formula & symmetry & case & functional & substitution energy [eV] \\
\hline
Bi3Sb3Se4Te5 & P1 & Cl substituting for Se (site 3 of 4), 1 in 8 & PBE+D3(BJ) & -0.34 \\
Ga$_{3}$AlAs$_{2}$P$_{2}$ & P1 & Pb$_{Ga}$ (site 3 of 3), substituted fraction x = 1/12 & PET-OMat-S (machine-learned potential) & 1.65 \\
MgZnO2 & P3m1 & N substituting for O (next to 3 Mg and 1 Zn), 1 in 18 & PBE & 5.71 \\
TaW2Si6 & C2/m & Hf substituting for Ta, 1 in 5 & r2SCAN & 0.42 \\